The reaction Ga-O-H* + SiH3(NiPr2) → Ga-O-SiH3* + HNiPr2 (next cycle's ligand exchange; following O-H* + GaMe3 → O-GaMe2* + CH4 and then O-GaMe2* + H2O → O-GaMe(OH)* + CH4 and then O-GaMe(OH)* + H2O → O-Ga(OH)2* + CH4; the grafted Ga is bonded to one O and one OH of the surface) on α-cristobalite SiO₂(101) with a single-silanol surface concentration of 4.9 × 10¹⁴ cm⁻² (1.63 nm² cell) was studied in rev-vdW-DF2//r2SCAN+rVV10 (remark: not checked against measurements; the reference surface relaxed to a lower form; the starting fragment isn't quite the equation's), where its adsorption energy before reaction (negative if bound) equals -0.93 eV, its reaction energy (from the separated reactants to the separated products) equals -0.54 eV, its reaction energy (from the separated reactants to the adsorbed products, before desorption) equals -0.89 eV and its desorption energy of the gaseous product equals 0.35 eV.

Within HSE06, a silicon vacancy (V_Si) in the vicinity of the Si(001)-Si₂N₂O interface (3.5 Å into the Si from interface 1, at a site bonded to 4 Si) (remark: one site in one model; one charge is only metastable; this method missed its lab check) is found to have a transition level above valence band of Si (-2/-3) of 1.53 eV, a transition level below conduction band of Si (-2/-3) of -0.40 eV, a transition level above valence band of amorphous Si2N2O (-2/-3) of 3.02 eV and a transition level below conduction band of amorphous Si2N2O (-2/-3) of 1.99 eV.

A surface F atom (bonded to 2 Al; 0.1 Å above the adsorbate-free surface's top heavy atom) beside reacted CF2 (split into CF (on Al and O) and F (on Al)) on am-Al₂O₃ with a surface F concentration of 7.2 at./nm² (coverage 0.90 per nm²) was studied in r2SCAN on r2SCAN+rVV10 geometries (remark: one small patch, and a learned potential made the glass; the surface is metastable, as it has a lower form; other products may be lower), where its Bader charge of F (ground state) equals -0.87 e and its Bader charge of F (with the core hole, counting its charge) equals -0.03 e.

Within RPBE//rev-vdW-DF2, the CH₂CCHC(CH)O* fragmentation step giving CH₂CCHCO* + CH* on a RuAl(110) slab with an Al/Ru mixed termination (remark: not checked against measurements) is found to have a reaction energy (each species adsorbed separately) of -0.36 eV.

An O atom (neighbours Zn at 1.97 Å (which has 4 O), In at 2.20 Å (3 O), In at 2.23 Å (6 O), In at 2.41 Å (6 O); 2.62 Å from the defect) at an O vacancy (charge 0; the missing O was bonded to 1 In and 2 Zn; nearest metals In at 1.3 Å, Zn at 1.7 Å, Zn at 2.7 Å, Zn at 2.8 Å and Zn at 3.2 Å) in amorphous indium gallium zinc oxide with an atomic ratio of In:Ga:Zn = 5:1:6 (1 eV broadening, energy scale calibrated to ZnO's measured peak) was studied in r2SCAN with a full core hole (remark: such values missed their lab check; a learned potential made the glass; includes a lasting rearrangement of the glass), where its onset of the O K-edge absorption (where the cross-section reaches 0.25 Mb) equals 531.67 eV, its centroid of the O K-edge absorption (over 528 to 548 eV) equals 537.83 eV, its peak energy of the O K-edge absorption (1st of 2 peaks) equals 533.9 eV and its peak energy of the O K-edge absorption (2nd of 2 peaks) equals 537.2 eV.

A Si atom (bonded to 3 O at 1.58 to 1.68 Å and 1 Si at 2.33 Å; 1.4 Å from the defect's centre; 1.6 Å into the amorphous SiO2 from the interface) at an O vacancy (charge 0; 2.0 Å into the amorphous SiO2 from the interface) in a stack of SiO₂/4H-SiC(11-20) was studied in HSE06 ΔSCF (remark: atoms' shifts narrowly missed their lab check; one small model of the interface; the frozen core made Si's shifts 12% too large in test molecules), where its core-level Si 2p binding-energy shift (relative to the same atom without the defect) equals -0.82 eV.

Within binary-encounter-Bethe (BEB) theory on G0W0 levels//ωB97X-D3(BJ), gaseous Hf(NMe2)(OH)2 (name: (dimethylamido)dihydroxohafnium) (remark: not checked against measurements) is found to have a total electron-impact ionization cross section at 8 eV of 0.530 Å², a total electron-impact ionization cross section at 10 eV of 1.29 Å², a total electron-impact ionization cross section at 12 eV of 2.12 Å², a total electron-impact ionization cross section at 15 eV of 4.18 Å², a total electron-impact ionization cross section at 20 eV of 8.02 Å² and a total electron-impact ionization cross section at 30 eV of 13.2 Å².

Within r2SCAN-D4//ωB97X-D3(BJ), the gas-phase ligand exchange MoH2(EtCp)2 + AlH3 → MoH3(EtCp) + AlH2(EtCp) (remark: not checked against measurements; the saddle lies below the separated products) is found to have an activation enthalpy at 298 K (from separated reactants, triplet path) of 72.9 kJ/mol.

6-layer WS₂ in AbA BcB CaC BcB CaC AbA stacking (sites lettered from the bottom, anions in capitals) was studied in rev-vdW-DF2 (remark: not checked against measurements), where its valence band maximum relative to the vacuum above equals -5.429 eV and its conduction band minimum relative to the vacuum above equals -4.381 eV.

Within RPBE ΔSCF on r2SCAN+rVV10 geometries, a Cl atom (bonded to Zr, and to Ta of the surface; one of 4 alike) of intact adsorbed ZrCl4 on bare cubic TaN(100), distorted (coverage 0.65 per nm²) (remark: its lab check passed, but had no case like this; the thin slab distorts; the surface is metastable, as it has a lower form; the slab is probably too thin, so it may be 0.4 eV off) is found to have a core-level Cl 2p3/2 binding energy (from the Fermi level, calibrated to one measured line) of 199.63 eV.

the gas-phase protolysis TiHCpCl2 + H2 → TiH2CpCl + HCl was studied in ωB97M-V//ωB97X-D3(BJ), where its Eckart tunneling factor at the highest transition state (100 °C) equals 1, its Eckart tunneling factor at the highest transition state (200 °C) equals 1, its Eckart tunneling factor at the highest transition state (300 °C) equals 1 and its Eckart tunneling factor at the highest transition state (400 °C) equals 1.

The Wᵢ defect in baddeleyite-type HfO₂ (in its lowest form at each charge) was studied in DD-r2SCAN (remark: the spin is unsure; not checked against measurements), where its relaxation volume (charge 0) equals 13.7 Å³, its slope of the formation energy with tensile biaxial strain in the (001) plane (charge 0) equals -233 meV/% and its slope of the formation energy with tensile strain under uniaxial stress along [100] (charge 0) equals -129 meV/%.

The (Va_Si + B_C) complex in 4H-SiC (on the hexagonal site of Si and the quasi-cubic site of C, net spin 0 μB at charge +3 and 1 μB at charge +2) was studied in DD-r2SCAN (remark: it has rearranged away from the named sites; the spin is unsure; may be a broken-symmetry spin state; one charge is never the lowest (negative U); such values missed their lab check), where its emission width at 0 K (electron capture at charge +3) equals 0.33 eV.

A Ga atom (bonded to 4 O; 2.36 Å from the defect) at interstitial H (charge -1; as a hydroxyl; nearest metals Ga at 2.4 Å, Ga at 2.6 Å, Ga at 2.9 Å, Zn at 3.0 Å and Ga at 3.1 Å) in amorphous ternary oxide containing gallium and zinc in a mole ratio of 2 to 1 was studied in HSE06 on r2SCAN geometries (remark: such values missed their lab check; a learned potential made the glass; metals trap two of the electrons), where its quadrupole coupling C_Q of ⁷¹Ga equals 11.0 MHz.

A Ga atom (with a share of the trapped electrons; neighbours O at 1.90, 1.93, 2.16 and 2.19 Å; nearest metal Zn at 2.78 Å; 1.78 Å from the defect) at an O vacancy with one H 2.4 Å away (charge -1; as H on metal; the missing O was bonded to 1 Ga and 3 Zn; the metals nearest to the vacant site are Zn at 1.6 Å, Ga at 1.8 Å, Zn at 2.0 Å, Zn at 2.5 Å and Zn at 3.5 Å) in amorphous ternary oxide containing gallium and zinc in a mole ratio of 1 to 2 was studied in r²SCAN (remark: not checked against measurements; a learned potential made the glass; metals trap two of the electrons, and in HSE06 such forms are almost never as stable as charge +1; without the cell's charged background, about 0.2 eV higher per unit of positive charge; with the core hole its sign may differ), where its initial-state Ga 1s binding-energy shift (relative to its element's mean in the defect-free film) equals 0.43 eV and its initial-state Ga 1s binding-energy shift (relative to the same atom without the defect) equals -0.01 eV.

Within LAK on r2SCAN geometries, an H atom (neighbours Ga at 1.51 Å (which has 3 O); nearest O at 2.34 and 2.48 Å) at an O vacancy holding one H (charge -1; as H on metal; the missing O was bonded to 2 In and 2 Ga; nearest metals In at 1.6 Å, In at 2.1 Å, Ga at 2.2 Å, Ga at 2.3 Å and Zn at 3.4 Å) in amorphous indium gallium zinc oxide with an atomic ratio of In:Ga:Zn = 2:3:1 (remark: such values missed their lab check, which had only other elements; a learned potential made the glass; metals trap two of the electrons, and in HSE06 such forms are almost never as stable as charge +1) is found to have a quadrupole coupling C_Q of ²H of 0.092 MHz and a field-gradient asymmetry η of 0.03.

the gas-phase metathesis reaction Nb(N(CH₃)₂)5 + BH₃ ⟶ NbH(N(CH₃)₂)4 + BH₂N(CH₃)₂ was studied in ωB97M-V//ωB97X-D3(BJ) (remark: not checked against measurements), where its transition-state enthalpy at 298 K (relative to the separated reactants, singlet path, step 2 of 2) equals -116.2 kJ/mol.

Within RPBE on rescaled r2SCAN geometries, an additional C atom in a-Ta₅₀N₃₂O₁₈ (in one cell, at the most stable site, with nearby atoms Ta 2.13, Ta 2.17, Ta 2.17, Ta 2.18, Ta 2.38, Ta 2.41 Å away, without zero-point energy) (remark: not checked against measurements; a most stable site has a host atom moved to another place, and a lower one may have been missed; a learned potential made the glass) is found to have a solution energy at the most stable site (per atom, from diamond) of -0.61 eV.

Hf (P6₃/mmc, #194) (in tension along [10-10], other stresses relaxed) was studied in r²SCAN (remark: past the first instability in r2SCAN), where its true tensile stress (at 22.5% tensile strain) equals 13.9 GPa, its true tensile stress (at 25% tensile strain) equals 13.6 GPa and its true tensile stress (at 27.5% tensile strain) equals 12.8 GPa.

Within r2SCAN on HSE06 geometries, the (Va_O + Nb_Zr) complex in monoclinic ZrO₂ (charge 0, spin 1/2, on the O site with 4 Zr at a mean 2.21 Å, about C1 symmetry, nucleus: Zr with 6 O at 2.04 to 2.25 Å, 3.46 Å from the atom with the most spin) is found to have a net spin on the atom (in its Voronoi cell) of 0.008 electrons.

Within r2SCAN molecular dynamics, one impact of a neutral 25 eV Ar atom on Si(111), with one H on each top Si atom, after 5.2 exchanges per nm² of H for F (incident along the normal, on a line that passes 1.28 Å from F 1.6 Å above the top and 1.25 Å from Si 0.1 Å below the top, slab at 0 K, depths below the host's highest atom, negative above it) (remark: one trajectory, not a mean) is found to have a kinetic energy of the slab (at 1.2 fs) of 0.00 eV, a kinetic energy of the slab (at 7.1 fs) of 0.00 eV, a kinetic energy of the slab (at 13 fs) of 0.03 eV, a kinetic energy of the slab (at 19 fs) of 0.83 eV, a kinetic energy of the slab (at 21.5 fs) of 1.98 eV and a kinetic energy of the slab (at 25.5 fs) of 4.40 eV.

The removal of one surface atom as ZrI(g) on initially bare ZrN(100), after adsorbing 1.2 I per nm² (0.84 nm² cell) was studied in rev-vdW-DF2//r2SCAN+rVV10 (remark: not checked against measurements; an upper bound), where its removal energy (at the easiest site found, with any ligands taken from the surface) equals 9.21 eV.

Within harmonic transition-state theory on rev-vdW-DF2, the reaction Ru(Me-amd)2(CO)2* → Ru(Me-amd)(CO)2* + Me-amd* on Ru(10-15) precovered with 5.9 O per nm² (1.69 nm² cell, Me-amd: N,N'-dimethylacetamidinate) (remark: this method missed its lab check on clean surfaces' barriers; the layer rearranges into a higher form than its reference, and a lower one may exist; the search may have missed a lower arrangement of the layer; may be too fast, as any rise to the separated fragments isn't counted) is found to have a log10 of the forward rate constant in s⁻¹ (200 °C) of 12.3, a log10 of the forward rate constant in s⁻¹ (300 °C) of 12.3, a log10 of the forward rate constant in s⁻¹ (400 °C) of 12.4 and a log10 of the reaction probability per collision from the gas (300 °C, if the layer doesn't block it) of 0.0.

the transition state in the aqueous oxidation of the Si-Si bond of SiH(SiH3)(OH)-SiH3 (a cluster model of silicon) by H2O2 with HF (3 further explicit waters, etchant at 1 mol/L, its parts already together, one-step oxidation; at this point: 2 Si-O bonds form, Si-Si breaks, O-O breaks and 3 H transfers) was studied in ωB97M-V/SMD//B3LYP-D4, where its Si-Si Wiberg bond order (bond to the leaving group) equals 0.72, its intrinsic atomic orbital charge on the central Si equals 0.84 e, its intrinsic atomic orbital charge on the leaving Si equals 0.26 e and its Si-O Wiberg bond order (forming bond) equals 0.55.